Calculated properties

| crystal | space group | theory | mass per unit volume [g cm⁻³] | nearest-neighbor distance averaged over all atoms [Å] | length of lattice vector a [Å] | lattice parameter c [Å] | mean distance between the Sb site and its first-shell neighbors [Å] |
|---|---|---|---|---|---|---|---|
| Cs4BeSb2 | R-3m, #166 | DFT-r2SCAN | 3.656 | 3.176 | 6.467 | 29.50 | 2.274 |